* LaZr in Pm3̄m, cubic: r2SCAN+SOC volume per atom 28.4 Å³/atom
* GaAlTe3 in Cmc21: HSE12 onset energy of strong light absorption (abs. coeff. 10/μm) 2.678 eV, reflectivity R(λ = 589 nm) 31.16 %, refractive index at 589 nm 3.518, optical constant k at λ = 589 nm 0.175, refractive index at 193 nm 1.979, optical constant k at λ = 193 nm 2.820
* chalcopyrite silver indium ditelluride, pressurized to 1 GPa: mTASK calculated minimum direct band gap 1.060 eV; vs observed: AgInTe2 (I-42d) at ambient pressure: smallest direct gap = 1.12 eV (300 K, absorption)
* BaMg2P2O8 in P-3, -2% biaxial strain in the (0001) plane: TASK me* 0.55 mₑ